First-principles data

[RPBE] Zn diffusion along the Σ3 (112)[1-10] symmetric tilt grain boundary in fcc Rh (remark: the same calculation in r2SCAN missed its lab check; may depend on the cell's width): migration barrier of the Zn interstitial or interstitialcy (along [11-1]) = 1.08 eV